Computed values

Q: What does r2SCAN meta-GGA give for CsPN2 [Fd-3m, No. 227]?
A: The wavenumber of the lowest-lying optical phonon at the Brillouin zone centre (negative if imaginary) is 153.3 cm-1.

Task: estimate the PET-OMat-S (machine-learned potential) result for Rb2InBiIBr5 [P1, No. 1].
Answer: wavenumber of the lowest-lying optical phonon at the Brillouin zone centre (negative if imaginary) 27.04 cm-1

Q: What does PET-MAD-S 1.6 (machine-learned potential) give for ZrTiSi [P4/nmm, No. 129]?
A: The wavenumber of the lowest-lying optical phonon at the Brillouin zone centre (negative if imaginary) is 125.1 cm-1.

Q: What does EAM (force field) give for TaPd2Ni [P4/mmm, No. 123] (-3.6% biaxial strain in the (001) plane) (remark: doubtful: it relaxed to a cell whose proportions differ from the given one's by over 8%)?
A: The wavenumber of the lowest-lying optical phonon at the Brillouin zone centre (negative if imaginary) is 76.60 cm-1.

Q: What does r²SCAN+D3(BJ)-ATM give for In3AlP3As [Amm2, No. 38] (-2.4% biaxial strain in the (010) plane)?
A: The wavenumber of the lowest-lying optical phonon at the Brillouin zone centre (negative if imaginary) is 49.71 cm-1, the relative permittivity εr (electronic contribution, averaged over directions) is 9.113 and the polarization-averaged long-wavelength refractive index is 3.019.

Q: What does DFT (PBEsol) give for MgCu2Se2 [P-3m1, No. 164]?
A: The wavenumber of the lowest-lying optical phonon at the Brillouin zone centre (negative if imaginary) is 88.12 cm-1.

Task: estimate the DFT (PBEsol) result for Ga4PNSb2 [Pmm2, No. 25].
Answer: wavenumber of the lowest-lying optical phonon at the Brillouin zone centre (negative if imaginary) 46.87 cm-1

Q: What does MACE-MPA-0 (machine-learned potential) give for MgCaPt2Al2 [P-3m1]?
A: The wavenumber of the lowest-lying optical phonon at the Brillouin zone centre (negative if imaginary) is 62.70 cm-1.

Task: estimate the HSE06 hybrid DFT result for WAlO4 [C2/m, No. 12] (+2% biaxial strain in the (001) plane, other dimensions held).
Answer: wavenumber of the lowest-lying optical phonon at the Brillouin zone centre (negative if imaginary) 152.5 cm-1

Task: estimate the rVV10 result for Ti2ZrS4Se2 [P3m1, No. 156] (+1% biaxial strain in the (0001) plane, other dimensions held).
Answer: wavenumber of the lowest-lying optical phonon at the Brillouin zone centre (negative if imaginary) 19.98 cm-1

Q: What does DFT-LDA give for Ti3MgC [Pm-3m, No. 221]?
A: The wavenumber of the lowest-lying optical phonon at the Brillouin zone centre (negative if imaginary) is 214.9 cm-1.

Task: estimate the PET-OMat-S (machine-learned potential) result for Sc4Al3N7 [R3m].
Answer: wavenumber of the lowest-lying optical phonon at the Brillouin zone centre (negative if imaginary) 93.38 cm-1, lattice thermal conductivity at 300 K, averaged over x, y and z 11.35 W/m·K, 300 K lattice thermal conductivity (LTC) transverse to the c axis 12.02 W/m·K, κph ∥ c at 300 K 9.993 W/m·K and average lattice thermal conductivity of the isotopically pure crystal at 300 K 11.35 W/m·K

Task: estimate the PET-OMAD-S+D3(BJ) (machine-learned potential) result for Cs2SrF4 [I4/mmm, No. 139] (-1% biaxial strain in the (001) plane).
Answer: wavenumber of the lowest-lying optical phonon at the Brillouin zone centre (negative if imaginary) 31.55 cm-1

Task: estimate the DFT (PBEsol) result for CdSnSSe [P-6m2] (on the lattice of CdPbSSe).
Answer: wavenumber of the lowest-lying optical phonon at the Brillouin zone centre (negative if imaginary) 28.86 cm-1

Task: estimate the DFT (PBEsol) result for VMo2 [I4/mmm, No. 139].
Answer: wavenumber of the lowest-lying optical phonon at the Brillouin zone centre (negative if imaginary) 205.9 cm-1

Q: What does r2SCAN meta-GGA give for Cd4SSe2Te [R3m, No. 160]?
A: The wavenumber of the lowest-lying optical phonon at the Brillouin zone centre (negative if imaginary) is 24.36 cm-1.